First-principles data

## InZn$_2$AgSe$_4$ (No. 121), -1.5% biaxial strain in the (001) plane
hybrid DFT (HSE06) results
strain normal to the (001) plane: 1.873 %

## SnTiBa$_2$O$_6$ (No. 225)
DFT (LDA) results
formation energy: -3.0 eV per atom

## Nb5Fe (P4/mmm), -0.8% biaxial strain in the (001) plane
MACE-MPA-0 (machine-learned potential) results
lowest optical phonon at the zone centre (negative if imaginary): 67.92 cm⁻¹

## Sc2Hf2O7 (C2/m)
SCAN results
hole mass (harmonic mean over directions): 1.995 m_e